Calculated properties

r2SCAN predicts that the (112) surface of Nb3W [Pmma] has an electron work function of 4.59 eV.
r2SCAN+rVV10 predicts that Al$_{6}$(C$_{3}$H$_{8}$N$_{6}$)F$_{20}$·2H$_{2}$O [P1] has a bulk modulus B$_{0}$ of 39 GPa.
r2SCAN+rVV10 predicts that RbSbTeSe [P1] has a bulk modulus B$_{0}$ of 13 GPa.
r2SCAN predicts that Pb$_{5}$Bi$_{4}$Sn$_{2}$Te$_{11}$Se$_{2}$ [P$\bar{1}$] has a magnetic moment of 0.00 μB per atom.
r2SCAN predicts that beta-Al2TiO5 [Cmcm] has a volume of 10.2 A^3/atom.
r2SCAN gives AgCa2N [Cmcm, No. 63] a mass density of 4.16 g/cc, a signed distance to the hull of all other phases (positive above) of -4 meV/atom, an E$_{coh}$ per atom of 3.67 eV atom⁻¹ and a D(E$_{F}$) of 0.12 per eV per atom.
r2SCAN predicts that HfZnAl$_{2}$(212) [P4/mmm] has an electron work function of 4.20 eV.
r2SCAN+DMFT at 600 K with no U on the anions and a fixed double counting gives Li$_{2}$FeCoAs$_{2}$ [P$\bar{4}$m2] (double counting: fixed, bands: r2scan, kelvin: 600, wavelength: 5000) a calculated paramagnetic-state gap in the dynamical mean-field theory calculation of optical properties of 0.0 eV, a 5000 nm optical reflectivity within DMFT of 76 %, an α(5000 nm) from DMFT of 18.3 per μm, a DMFT optical conductivity integrated up to 0.5 eV, normalized to the band-structure value of 93 %, a DMFT solar absorptance of a flat surface of 53 % and a DMFT luminous transmittance of a 10 nm thick metallic film of 43 %.
r2SCAN gives Cs$_{4}$Zn$_{2}$PbSn(201) [Pmmn] a surface energy per unit area of 0.23 J m-2.
r2SCAN with the gap of VASP's r2SCAN, with independent particles predicts that SiSeS [P3$_{2}$21] (gap: own, wavelength: 193, period: 100, width: 30, height: 150) has a Re(ñ) of the film at 193 nm of 2.13 and an imaginary part of the film's refractive index at 193 nm of 1.20.
r2SCAN predicts that calcium titanium trioxide [Pbcm] (remark: without LO-TO splitting) has a top zone-centre optical mode of 827 cm-1.
r2SCANh predicts that LiNbMoO6 [R3] has a calculated band-gap energy of 4.52 eV.
r2SCAN predicts that AlWO$_{4}$ [C2/m] has a r2SCAN full-QHA average linear CTE at 300 K of 4.0 10⁻⁶/K, a r²SCAN fraction of the positive part of CTE(300 K) compensated by modes with γ$_{i}$ < 0 of 2 % and a ratio of lattice thermal conductivity to coefficient of linear thermal expansion at 300 K (r2SCAN) of 8.34 MW/m.
r2SCAN, with independent particles predicts that YTaB4 [Pbam] has an imaginary part of the film's refractive index at 365 nm of 2.30 and a Re(ñ) of the film at 365 nm of 2.79.
r2SCAN+rVV10 predicts that LiPtSbS3 [P212121] has an E$_{f}$ of -0.70 eV atom⁻¹.
HSE06 predicts that Ba$_{2}$Bi$_{2}$TiNb$_{2}$O$_{12}$ [R$\bar{3}$m] has a magnetic moment of 0.00 μB per atom.
r2SCAN, of the electrons alone, at long wavelengths predicts that aluminum(III) oxide [Cm] has a birefringence δ of 0.039 and an optical refractive index of 1.679. Experiment gives Al2O3 (corundum, R-3c) a size of the birefringence of 0.008 (ruby and sapphire varieties). Experiment gives Al2O3 (phase not stated) a refractive index of 1.76 (at 760 nm).
r2SCAN gives Ruddlesden–Popper Sr$_{3}$Sn$_{2}$O$_{7}$ [Cmc2$_{1}$] a magnetic moment of 0.00 μB per atom.
r2SCAN+rVV10 gives CuPdSe$_{2}$Cl [Pnma] (temperature: 300) a lattice thermal conductivity along the most conductive direction at 300 K (BTE, r2SCAN) of 4.85 W/(m K), a mean κ$_{lat}$ at 300 K with no phonon–isotope scattering (r2SCAN phonon BTE) of 4.28 W/(m K), a four-phonon scattering rate of heat-carrying phonons normalized to their total rate at 300 K (Boltzmann equation, r2SCAN functional) of 9.1 %, a phonon MFP at 50% of cumulative κ$_{L}$ at 300 K from the Boltzmann transport equation with r2SCAN of 63.1 nm, a lattice thermal conductivity along the a axis at 300 K from the Boltzmann transport equation with r2SCAN of 4.85 W/(m K) and a κ$_{ph}$(300 K) parallel to b from the Peierls–Boltzmann equation at the r²SCAN level of 3.02 W/(m K).
r2SCAN, from the Fermi surface gives Hf$_{5}$CN$_{4}$ [I4/m] a mean plasma energy ħω_p of 7.41 eV.
r2SCAN gives Mn$_{5}$FeAs$_{2}$Se$_{2}$ [P4mm] a volume of 18.8 A^3/atom.
HSE06 gives Mg$_{2}$Si$_{5}$O$_{12}$ [I222] a frequency of the most intense Raman mode above 50 cm⁻¹ calculated with HSE06 of 290 cm-1, an absolute Raman efficiency of the dominant line above 50 cm⁻¹ at the HSE06 level of 6.2 10⁻⁹ per cm and steradian, a HSE06-calculated total Raman efficiency S$_{tot}$ for shifts above 50 cm⁻¹ without LO lines of 31.2 10⁻⁹ per cm and steradian, a strongest-peak-to-total Raman area ratio A$_{peak}$/A$_{total}$ (HSE06) of 20 % and a maximum phonon frequency ω$_{max}$ at Γ (HSE06, no NAC) of 1177 cm-1.
r2SCAN+rVV10 gives ordered CdSb$_{0.5}$As$_{0.5}$ [P2$_{1}$2$_{1}$2$_{1}$] an E$_{f}$ of -0.10 eV atom⁻¹.
r2SCAN gives aluminium trifluoride [P6$_{3}$22] a magnetic moment of 0.00 μB per atom.
r2SCAN gives YPS [Pnma] a lattice thermal conductivity along the a axis at 300 K from the Boltzmann transport equation with r2SCAN of 7.04 W/(m K), a κ$_{ph}$(300 K) parallel to b from the Peierls–Boltzmann equation at the r²SCAN level of 8.73 W/(m K), a lattice thermal conductivity along [001] at 300 K obtained by solving the BTE with r2SCAN force constants of 3.63 W/(m K), a phonon MFP at 50% of cumulative κ$_{L}$ at 300 K from the Boltzmann transport equation with r2SCAN of 26.1 nm, a mean κ$_{lat}$ at 300 K with no phonon–isotope scattering (r2SCAN phonon BTE) of 6.50 W/(m K) and a four-phonon scattering rate of heat-carrying phonons normalized to their total rate at 300 K (Boltzmann equation, r2SCAN functional) of 4.8 %.
r2SCAN+U predicts that CrB4O6N [P63mc] has a mass density of 3.61 g/cc and a signed distance to the hull of all other phases (positive above) of -22 meV/atom.
r2SCAN predicts that Li$_{2}$MgGa [P4/nmm] has a bulk modulus B$_{0}$ of 37 GPa.
r2SCAN+U+rVV10 gives SrCu$_{2}$O$_{3}$ [Cmmm] a volume of 13.0 A^3/atom.
r2SCAN+U predicts that trivanadium heptaoxide [C2/c] has a Λ$_{50}$ (r2SCAN+U phonon BTE, 300 K) of 20.5 nm, a 4-phonon to total scattering rate ratio τ$_{4ph}$⁻¹/τ$_{tot}$⁻¹ for heat-carrying modes (phonon BTE, r2SCAN+U, 300 K) of 12.6 % and a ratio of polycrystalline (50 nm grains) to single-crystal lattice thermal conductivity at 300 K in r2SCAN+U of 69 %.
r2SCAN, intrinsic part, bands filled at 300 K gives RhH$_{3}$ [P4/nmm] an intrinsic spin Hall conductivity calculated with r²SCAN of 21 ħ/e S/cm and an unconventional spin Hall conductivity (r²SCAN, spin polarisation along the spin flow) of 17 ħ/e S/cm.
r2SCAN gives disodium ditungstate [P2$_{1}$] a mass density of 6.41 g/cc, a signed distance to the hull of all other phases (positive above) of 6 meV/atom and an E$_{coh}$ per atom of 5.78 eV atom⁻¹.
HSE06 gives CuAu3Ga2Al2Te8 [P-4] a volume of 29.4 A^3/atom.